Calculated properties

At the HSE06-D3(BJ)//r2SCAN+rVV10 level, MoO2Cl2 adsorbed on a full inhibitor layer of trimethoxy(phenyl)silane (bound by SiPh(OMe)3 + H* → SiC8H11O2* + CH4O; 2.1 per nm²) on amorphous SiO2 with 4.1×10¹⁴ OH/cm² (cell footprint 1.45 nm²) (remark: not checked against measurements; one patch of a glass that a learned potential made; the slab has a lower form) shows a molecular adsorption energy (negative if bound) of -0.67 eV. According to rev-vdW-DF2//r2SCAN+rVV10, tricarbonyl(trimethylenemethane)ruthenium adsorbed on a full inhibitor layer of butanal (bound by butanal → C4H8O*; 0.9 per nm²) on amorphous Si3N4 with 4.3 NH2 and 4.3 NH per nm² (1.16 nm² cell) (remark: not checked against measurements; one patch of a glass that a learned potential made; the slab has a lower form) has a molecular adsorption energy (negative if bound) of -0.63 eV.